Compound  Symmetry  System  Theory  Remark  Initial-state ΔBE(C 1s) vs. defect-free crystal (single atom at r = 3.9 Å from defect center) [eV]
4H-silicon carbide  P6<sub>3</sub>mc  pair made of silicon-site gallium and a missing carbon atom (GaSi–VC), 4H structure, net charge -1, at the C position with 4 Si atoms 1.89 Å away and the Si position with 4 C atoms 1.89 to 1.90 Å away  DFT (r2SCAN)  such values missed their lab check  -0.30